Simulation summary

compound & method & result \\
\hline
1L-ZrS$_3$ supported on TiTe$_2$ & r2SCAN+rVV10 & unrelaxed work of separation 0.272 J/m²; spacing 3.538 Å; work function of the contact 4.909 eV; change of vacuum level on adding the sheet 0.010 eV \\
P-31m InSiTe3(0001) on I4/mmm Ba2PbO4(112) & r2SCAN+rVV10 with HSE06 band edges & valence offset (film less substrate) 1.36 eV; conduction offset (film less substrate) -0.17 eV \\